scalar-relativistic PBE0 run on nickel–thallium neutral-atom pair in isolation, energies in the center-of-mass system, classical scattering by the repulsive branch of the lowest state identified (remark: not checked against measurements) finished: momentum-transfer cross section (at 100 eV) = 4.68 Å², momentum-transfer cross section (at 300 eV) = 2.99 Å², momentum-transfer cross section (at 1000 eV) = 1.67 Å², momentum-transfer cross section (at 3000 eV) = 0.935 Å²
scalar-relativistic MP2 run on xenon–gold neutral-atom pair in isolation, energies in the center-of-mass system, classical scattering by the repulsive branch of the lowest state identified (remark: not checked against measurements) finished: momentum-transfer cross section (at 100 eV) = 5.91 Å², momentum-transfer cross section (at 300 eV) = 3.94 Å²
scalar-relativistic Hartree-Fock run on niobium–tellurium neutral-atom pair in isolation, energies in the center-of-mass system, classical scattering by the repulsive branch of the lowest state identified (remark: not checked against measurements) finished: momentum-transfer cross section (at 100 eV) = 5.73 Å², momentum-transfer cross section (at 300 eV) = 3.53 Å², momentum-transfer cross section (at 1000 eV) = 1.91 Å², momentum-transfer cross section (at 3000 eV) = 1.03 Å²
scalar-relativistic CCSD(T) run on germanium–lead neutral-atom pair in isolation, energies in the center-of-mass system, classical scattering by the repulsive branch of the lowest state identified (remark: not checked against measurements) finished: momentum-transfer cross section (at 100 eV) = 4.88 Å², momentum-transfer cross section (at 300 eV) = 3.20 Å²
scalar-relativistic PBE0 run on vanadium–mercury neutral-atom pair in isolation, energies in the center-of-mass system, classical scattering by the repulsive branch of the lowest state identified (remark: not checked against measurements) finished: momentum-transfer cross section (at 100 eV) = 4.62 Å², momentum-transfer cross section (at 300 eV) = 2.86 Å², momentum-transfer cross section (at 1000 eV) = 1.60 Å², momentum-transfer cross section (at 3000 eV) = 0.865 Å²
scalar-relativistic CCSD(T) run on neon–iridium neutral-atom pair in isolation, energies in the center-of-mass system, classical scattering by the repulsive branch of the lowest state identified (remark: not checked against measurements; less sure, as one determinant describes the pair poorly) finished: momentum-transfer cross section (at 100 eV) = 3.38 Å², momentum-transfer cross section (at 300 eV) = 2.04 Å², momentum-transfer cross section (at 1000 eV) = 1.07 Å², momentum-transfer cross section (at 3000 eV) = 0.532 Å²
scalar-relativistic LDA run on isolated neutral Ti–Ti atom pair, energies in the center-of-mass system, classical scattering by the repulsive branch of the lowest state identified (remark: not checked against measurements) finished: momentum-transfer cross section (at 100 eV) = 2.99 Å², momentum-transfer cross section (at 300 eV) = 1.81 Å², momentum-transfer cross section (at 1000 eV) = 0.965 Å², momentum-transfer cross section (at 3000 eV) = 0.458 Å²
scalar-relativistic r2SCAN run on neon–zirconium neutral-atom pair in isolation, energies in the center-of-mass system, classical scattering by the repulsive branch of the lowest state identified (remark: not checked against measurements) finished: momentum-transfer cross section (at 100 eV) = 3.09 Å², momentum-transfer cross section (at 300 eV) = 1.77 Å², momentum-transfer cross section (at 1000 eV) = 0.896 Å², momentum-transfer cross section (at 3000 eV) = 0.407 Å²
scalar-relativistic Hartree-Fock run on rubidium–cesium neutral-atom pair in isolation, energies in the center-of-mass system, classical scattering by the repulsive branch of the lowest state identified (remark: not checked against measurements) finished: momentum-transfer cross section (at 100 eV) = 6.43 Å², momentum-transfer cross section (at 300 eV) = 3.71 Å², momentum-transfer cross section (at 1000 eV) = 1.91 Å², momentum-transfer cross section (at 3000 eV) = 1.00 Å²
scalar-relativistic CCSD(T) run on selenium–iodine neutral-atom pair in isolation, energies in the center-of-mass system, classical scattering by the repulsive branch of the lowest state identified (remark: not checked against measurements) finished: momentum-transfer cross section (at 100 eV) = 5.20 Å², momentum-transfer cross section (at 300 eV) = 3.22 Å²
scalar-relativistic ωB97M-V run on an isolated pair of neutral Ca and Pd atoms, lowest electronic state found, classical scattering by the repulsive part of the potential, by centre-of-mass energy (remark: not checked against measurements) finished: momentum-transfer cross section (at 100 eV) = 3.87 Å², momentum-transfer cross section (at 300 eV) = 2.43 Å², momentum-transfer cross section (at 1000 eV) = 1.35 Å², momentum-transfer cross section (at 3000 eV) = 0.674 Å²
scalar-relativistic r2SCAN run on argon–antimony neutral-atom pair in isolation, energies in the center-of-mass system, classical scattering by the repulsive branch of the lowest state identified (remark: not checked against measurements) finished: momentum-transfer cross section (at 100 eV) = 4.71 Å², momentum-transfer cross section (at 300 eV) = 2.75 Å², momentum-transfer cross section (at 1000 eV) = 1.40 Å², momentum-transfer cross section (at 3000 eV) = 0.681 Å²